Calculations on chalcopyrite CuAlTe2 with DFT-r2SCAN yield an E_form of the lowest-energy stoichiometric antisite pair of 0.98 eV.
With DFT-r2SCAN, we obtain for ZnMn2Se4 in Fd-3m, no. 227 an E_form of the lowest-energy stoichiometric antisite pair of 0.66 eV.
With DFT-r2SCAN, we obtain for Mn5Ga2Si in Cmcm (elements: metals) an E_form of the lowest-energy stoichiometric antisite pair of 0.06 eV.
With DFT-r2SCAN, we obtain for AgZnInTe3 in C2221, no. 20 (elements: metals) an E_form of the lowest-energy stoichiometric antisite pair of 0.13 eV.
With DFT-r2SCAN, we obtain for Ru3Ga in P4/mmm an E_form of the lowest-energy stoichiometric antisite pair of 0.41 eV.
With DFT-r2SCAN, we obtain for Fe3Co4Al in Im-3m, no. 229 (elements: metals) an E_form of the lowest-energy stoichiometric antisite pair of -0.21 eV.
With DFT-r2SCAN, we obtain for Co6Al5Ge in Cmmm, no. 65 an E_form of the lowest-energy stoichiometric antisite pair of 0.03 eV.
Calculations on La6Sn3N2 in I4/mmm, no. 139 with DFT-r2SCAN (remark: another defect is cheaper) yield an E_form of the lowest-energy stoichiometric antisite pair of 4.93 eV.
With DFT-r2SCAN, we obtain for YCoAl2 in Cmcm, no. 63 an E_form of the lowest-energy stoichiometric antisite pair of 1.11 eV.
With DFT-r2SCAN, we obtain for Y6BiSe3 in P21/m, no. 11 an E_form of the lowest-energy stoichiometric antisite pair of 3.59 eV.
With DFT-r2SCAN, we obtain for Sr2Ni9Ge in Cmmm, no. 65 an E_form of the lowest-energy stoichiometric antisite pair of -0.04 eV.
Calculations on Ca3Al2As4 in C2/c, no. 15 (elements: metals) with r2SCAN+rVV10 yield an E_form of the lowest-energy stoichiometric antisite pair of 2.82 eV.